Simulation summary

DFT-HSE06 gives the (Y_La–Y_La) defect complex in hexagonal lanthanum sesquioxide (P-3m1) (charge -1, spin 1/2, about C1 symmetry, nucleus: La with 7 O at 2.35 to 2.89 Å, with the most spin) (remark: the defect's images may have set the spin's place; the isotropic part lacks core polarization) a principal ¹³⁹La hyperfine coupling of smallest magnitude of 5.36 MHz, a ¹³⁹La A-tensor principal component (intermediate in magnitude) of -11.1 MHz and a principal ¹³⁹La hyperfine coupling of largest magnitude of -13.7 MHz.